First-principles data

When rhombohedral Tl₃PbNi₄O₁₄ (thallium lead nickel oxide) [R3̄m, No. 166] is calculated with r²SCAN (remark: the magnetic order is undecided), the largest atomic magnetic moment is 0.34 Bohr magnetons, the saturation magnetization is 0.05 T, the absolute value of the spin polarization at EF is 100 % and the energy of the lowest non-ferromagnetic order relative to the ferromagnetic state is -1 meV per magnetic atom.
We ran r²SCAN on trigonal AuO₂PSr₃ [P3m1, No. 156] and found that its atomic volume is 21.6 A^3/atom.
We ran r²SCAN on hexagonal AlFO₂Sr [P6₃/mmc, No. 194] and found that its magnetic moment is 0.00 μB per atom.
When tetragonal TiFe₄Ga₈ intermetallic [I4/mmm, No. 139] is calculated with r²SCAN, the atomic volume is 14.1 A^3/atom.
When rhombohedral Ca₄P₂Se [R3̄m, No. 166] is calculated with r²SCAN, the formation enthalpy is -1.46 eV per atom.
We ran r²SCAN on hexagonal Zr₃Co₃GaSi₂ (zirconium cobalt gallium silicide) [P6̄2m, No. 189] and found that its shear modulus of elasticity is 94 GPa and its Young's modulus is 233 GPa.
We ran r²SCAN on trigonal In₂RuO₆ (indium ruthenium oxide) [P3̄1m, No. 162] and found that its mass density is 6.72 g/cm³, its formation energy with respect to competing phases is 170 meV/atom, its cohesive energy is 4.39 eV per atom and its DOS at the Fermi level is 0.26 per eV per atom.
When orthorhombic Li₂CaC₄ (lithium calcium carbide) [Pnma, No. 62] is calculated with r²SCAN, the mass density is 1.85 g/cm³, the formation energy with respect to competing phases is 122 meV/atom and the cohesive energy is 5.14 eV per atom.
We ran r²SCAN on the (015) surface of orthorhombic BiThPaO₆ (bismuth thorium protactinium oxide) [Imm2, No. 44] and found that its E_surf is 0.92 J m-2.
When monoclinic AuBiO₅S [P2₁/c, No. 14] is calculated with r2SCAN+rVV10, the mass density is 7.37 g/cm³, the formation energy with respect to competing phases is 129 meV/atom and the cohesive energy is 4.10 eV per atom.
We ran r²SCAN on monoclinic YAuRu₂O₆ (yttrium gold ruthenium oxide) [Cm, No. 8] and found that its atomic volume is 13.1 A^3/atom.
When trigonal BiRuTcO₆ (bismuth ruthenium technetium oxide) [P3̄1c, No. 163] is calculated with r²SCAN, the atomic volume is 12.9 A^3/atom.
When triclinic BInSe₅Sn [P1̄, No. 2] is calculated with r2SCAN+rVV10, the calculated direct gap Eg^dir is 0.37 eV.
When tetragonal Bi₂CdF₄O₂ [I4mm, No. 107] is calculated with r2SCAN+rVV10, the mass density is 7.85 g/cm³, the formation energy with respect to competing phases is 77 meV/atom and the cohesive energy is 3.85 eV per atom.
We ran r²SCAN on triclinic Ca₃La₂N₄ (calcium lanthanum nitride) [P1̄, No. 2] and found that its calculated electronic band gap is 0.35 eV.
We ran r2SCAN+U on trigonal Ru₂WO₆ (ruthenium tungsten oxide) [P321, No. 150] and found that its formation enthalpy is -1.46 eV per atom.
We ran r²SCAN on trigonal dititanium carbide (Ti₂C) [P3̄m1, No. 164] and found that its atomic volume is 13.3 A^3/atom.
We ran HSE06 on Mn2GaAl(AsO4)4 [P-1] and found that its formation enthalpy is -1.67 eV per atom.
We ran r²SCAN on the (201) surface of cubic Ta₆IrAu intermetallic [Pm3̄, No. 200] and found that its E_surf is 2.97 J m-2.
We ran r2SCAN+D4 on trigonal CdAlBiSe (cadmium aluminum bismuth selenide) [P3m1, No. 156] (remark: with spin-orbit coupling) and found that its formation energy with respect to competing phases is 54 meV/atom.
We ran r2SCAN+rVV10 on orthorhombic Cu₂FPS₄Sn [P2₁2₁2₁, No. 19] and found that its formation enthalpy is -0.71 eV per atom.
We ran DD-r2SCANH with spin-orbit coupling on orthorhombic Mg₂NbN₃ (magnesium niobium nitride) [Cmme, No. 67] and found that its energy by which the lowest direct gap exceeds the band gap with the DD-r2SCANH functional is 0.00 eV.
We ran r²SCAN on orthorhombic SrZn₂O₃ (strontium zinc oxide) [Immm, No. 71] and found that its mass density is 5.98 g/cm³, its formation energy with respect to competing phases is 32 meV/atom and its cohesive energy is 4.25 eV per atom.
When tetragonal ClFeO₄W [P4/nmm, No. 129] is calculated with r2SCAN+U+rVV10, the shear modulus of elasticity is 18 GPa and the Young's modulus is 49 GPa.